Simulation summary

one-shot HSE06 on r2SCAN+rVV10 orbitals and geometries run on freestanding (110)-oriented tetragonal HfO2 (P42/nmc) thin film with a thickness of 6 cation layers, indexed with a = 3.6 Å, b = 3.6 Å, c = 5.2 Å, coverage of 4 H2O per 26 Å² on each surface (remark: not checked against measurements; some molecules are loosely bound and turn easily; the bare film was held to its symmetry; sensitive to the arrangement of H) finished: ionisation potential shift relative to the clean slab (measured from the bulk valence band maximum, averaged over the two faces) = -1.69 eV